Calculated properties

Compound	Space group	Method	T$_c$ (μ* = 0.10) [K]	T$_c$ (μ* = 0.16) [K]
PSeY$_2$	R-3m, No. 166	r²SCAN	0.00	0.00
FeB-type HfSi	Pnma, No. 62	PBEsol+SOC	0.00	0.00
AsPtSr	P6$_3$/mmc, No. 194	PBEsol+SOC	4.2	2.3
D022 Ni$_3$V	-	r²SCAN	0.00	0.00
ordered YSb$_{0.2}$P$_{0.8}$	R-3m, No. 166	r²SCAN	0.00	0.00
H$_3$PdYb	Pm-3m, No. 221	r²SCAN	0.00	0.00
La2RhN3	Immm	r²SCAN	0.00	0.00
Ba$_2$CuP$_2$Pd	P-6m2, No. 187	r²SCAN	0.00	0.00